DFT results

With HSEsol+SOC, we obtain for Y4CBiSb (space group Cmcm, #63) (remark: doubtful: it includes the strain energy of another functional's geometry) an enthalpy of mixing ΔH_mix from the I4/mmm end members Y4CSb2 and Y4CBi2 of 2.141 meV/atom. Calculations on Y8C2Bi3Sb (space group Amm2, #38) with HSEsol+SOC (remark: doubtful: it includes the strain energy of another functional's geometry) yield an enthalpy of mixing ΔH_mix from the I4/mmm end members Y4CSb2 and Y4CBi2 of 0.498 meV/atom. Calculations on Y8C2BiSb3 (space group Amm2, #38) with HSE (remark: doubtful: the smearing may have much effect on the result) yield an enthalpy of mixing ΔH_mix from the I4/mmm end members Y4CSb2 and Y4CBi2 of 0.460 meV/atom.